[MACE-MPA-0 (machine-learned potential)] Zr3VCN [#44]: bulk modulus K = 149 GPa
[DFT-r2SCAN] Ge4Sn2S4TeSe [#8] (remark: doubtful: it relaxed to a cell whose proportions differ from the given one's by over 8%): formation enthalpy = -0.2 eV atom⁻¹
[DFT-PBEsol] Rb4AuBr3 [#65]: elastic Debye temperature θD = 122.7 K
[DFT-r2SCAN] ScSb2InO6 [#146] (remark: doubtful): atomic volume = 15 Å³ per atom
[DFT-r2SCAN] SnCSi6 [Cm] (remark: doubtful: the cell and its end members may not have kept one structure): mixing enthalpy with respect to Cm SnSi3 and Cm CSi3 = 172.0 meV atom⁻¹
[SCAN] MgPtCu2 [#123]: formation enthalpy = -0.5 eV atom⁻¹
[HISS] CsNa2InCl6 [#146]: calculated band-gap energy = 5.9 eV
[r2SCAN-L] GaAlIn2PAs3 [Pmm2]: mixing enthalpy with respect to Pmm2 GaAl3PAs3 and Pmm2 GaIn3PAs3 = 10.72 meV atom⁻¹
[r2SCAN+rVV10] MoW3S12 [P4]: calculated band-gap energy = 1.3 eV
[DFT-PBEsol] NaAlO2 (sodium aluminate) [#122], at the lattice parameters of NaGaO2: total (electronic + ionic) dielectric constant = 9
[PET-MAD-S 1.6 (machine-learned potential)] AlIn2B2As5 [#8]: formation enthalpy = -0.1 eV atom⁻¹
[HSE12s] Cu2In [#15] (remark: without LO-TO splitting): maximum zone-center phonon frequency (no LO-TO splitting) = 197 1/cm
[DFT-HSE06] ScFe [Pm-3m]: calculated band-gap energy = 0.0 eV
[MACE-MPA-0 (machine-learned potential)] Nb3Mo3IrAl [#146]: atomic volume = 16 Å³ per atom
[DFT-PBEsol] Li2CdPbO4 [#121]: bulk modulus K = 57 GPa
[DFT-PBEsol] LaPdMnGe2 [#119], -1% biaxial strain parallel to (110): lowest Γ-point phonon frequency excluding acoustic modes (imaginary reported as negative) = 72.18 1/cm
[HSEsol] Cd3SnSe4 [I-42m], -2% uniaxial strain along [100]: calculated Eg^dir = 2.050 eV, E_strained − E_unstrained = 0.633 meV atom⁻¹, σ_uniaxial (tensile > 0) = -0.325 GPa
[TASK] Cs2SrMnI2Br4 [#139]: magnetization M = 0.5 μB per atom
[DFT-PBEsol] Pb2Sn2TeSSe2 [#6]: Voigt–Reuss–Hill shear modulus = 21.06 GPa, VRH Young's modulus = 53.59 GPa, ω_max(Γ) of the simulation cell = 177.9 1/cm, mixing enthalpy with respect to P21/m PbSnSSe and P21/m PbSnTeSe = 21.43 meV atom⁻¹, polycrystalline Poisson's ratio ν (Hill average) = 0.272, longitudinal sound velocity vl (polycrystalline) = 3.068 km/s
[r2SCAN+SOC] Y2In [#194], uniaxially strained by +1.2% along [1-100]: density of states within about 0.2 eV of the Fermi energy = 1.272 states/eV per atom, E_strained − E_unstrained = 0.557 meV atom⁻¹, σ_uniaxial (tensile > 0) = 0.533 GPa
[DFT-PBEsol] C40 vanadium disilicide, uniaxially strained by -2.4% along [11-20] (remark: without LO-TO splitting): maximum zone-center phonon frequency (no LO-TO splitting) = 432 1/cm
[DFT-r2SCAN] Zr2InN [#160]: lattice constant a = 3.283 Å, c-axis lattice parameter = 22.49 Å, crystallographic density Dx = 7.387 g/cm^3, mean nearest-neighbour distance = 2.484 Å [measured: Zr2InN (P63/mmc): density 7.53 g/cm³ (theoretical density from lattice parameters)]
[DFT-HSE06] CdZn3Se3Te [#8], uniaxially strained by -1.5% along [001] (remark: without LO-TO splitting): maximum zone-center phonon frequency (no LO-TO splitting) = 199 1/cm
[r2SCAN+rVV10] BeZn3S3Te [P3m1]: formation enthalpy = -0.8 eV atom⁻¹